DFT results

HSE06-D3//r²SCAN+rVV10 run on HCHO on clean α-Al2O3(0001), associative (non-dissociative) adsorption at 0.73 nm⁻² finished: adsorption energy (negative if bound) = -1.71 eV
rev-vdW-DF2//r²SCAN+rVV10 run on BCl3 on amorphous SiO2 (4.1 F per nm²), associative (non-dissociative) adsorption at 0.69 nm⁻² (remark: not checked against measurements; one small patch, and a learned potential made the glass; the surface is metastable, as it has a lower form; at best metastable, as a reacted form is lower in r2SCAN+rVV10) finished: adsorption energy (negative if bound) = -0.41 eV
rev-vdW-DF2//r²SCAN+rVV10 run on BF3 adsorbed on amorphous Si3N4 with 4.3 NH2 and 4.3 NH per nm², associative (non-dissociative) adsorption at 0.86 nm⁻² (remark: not checked against measurements; one small patch, and a learned potential made the glass; the surface is metastable, as it has a lower form) finished: adsorption energy (negative if bound) = -1.52 eV
ωB97M-V//r²SCAN+rVV10 run on CF2 adsorbed on Si(111), with one Cl on each top Si atom, coverage 0.87 per nm², intact (remark: not checked against measurements; at best metastable, as a reacted form is lower in r2SCAN+rVV10) finished: adsorption energy (negative if bound) = -0.13 eV
RPBE-D3//r²SCAN+rVV10 run on Si(OEt)4 adsorbed on chlorinated monoclinic HfO2(-111), with 2.3 terminal Cl and 6.9 bridging Cl per nm², associative (non-dissociative) adsorption at 0.76 nm⁻² (remark: not checked against measurements) finished: adsorption energy (negative if bound) = -0.70 eV
r²SCAN+rVV10 run on AlMe2Cl adsorbed on fluorinated β-Ga2O3(010), with 2.9 terminal F and 8.7 bridging F per nm², coverage 0.73 per nm², intact (remark: not checked against measurements; counts from the monomer, though the vapour can be largely dimers; the surface is metastable, as it has a lower form; at best metastable, as a reacted form is lower in r2SCAN+rVV10) finished: adsorption energy (negative if bound) = -2.44 eV
rev-vdW-DF2 run on MoO2Cl adsorbate on the Si termination of hexagonal MoSi2(10-11) (remark: this method missed its lab check) finished: adsorption energy (negative if bound) = -4.77 eV, formation energy (against Mo(s), HCl(g), H2O(g) and H2(g)) = -2.99 eV
rev-vdW-DF2 run on cyclo[CH2CH2CH2CHCH](ads) on Ru(10-11) (remark: this method missed its lab check) finished: adsorption energy (negative if bound) = -1.79 eV, formation energy (against CH4(g) and H2(g)) = 3.02 eV
ωB97M-V//r²SCAN+rVV10 run on atomic S adsorbed on bare anatase TiO2(101), surface coverage 0.86 /nm² (remark: not checked against measurements) finished: adsorption energy (negative if bound) = -1.65 eV
RPBE-D3//r²SCAN+rVV10 run on Ta(NMe2)5 adsorbed on hydroxylated rutile SnO2(110), with 4.7 terminal OH and 4.7 bridging OH per nm², coverage 0.78 per nm², intact (remark: not checked against measurements; the gap nearly closes, so it's sensitive to the cell and method; depends on the slab's thickness) finished: adsorption energy (negative if bound) = -0.96 eV
optB88-vdW//rev-vdW-DF2 run on MoOCl3 adsorbed on the Mo(110) surface precovered with 5.3 × 10^14 O atoms/cm², A = 1.12 nm² (remark: the same calculation in rev-vdW-DF2 missed its lab check on clean surfaces; it may split as it lands) finished: adsorption energy (negative if bound) = -4.21 eV